compound & system & theory & remark & Fermi-level-independent charge state in the band gap of amorphous InGaZnO4 [e] \\
\hline
C on O's site with added H near the interface of amorphous HfO2 on amorphous InGaZnO4 & 3.1 Å into the amorphous InGaZnO4 from interface 1 & HSE06 hybrid DFT & one site in one model; shallow levels aren't counted; the passivant doesn't stay bonded at the defect; includes a wider rearrangement of the stack; its depth differs with its charge & 7 \\
interstitial sodium near the interface between amorphous SiO2 and the underlying amorphous InGaZnO4 & 1.7 Å into the amorphous SiO2 from interface 2, bonded to 5 O at charge +1 & HSE06 hybrid DFT & one site in one model; shallow levels aren't counted & 1 \\